CuPtCd₄ [#123]
functional: hybrid DFT (HSE06)
remark: doubtful
ΔE_mix vs. Fm-3m PtCd₂ and Fm-3m CuCd₂: 2.614 meV/atom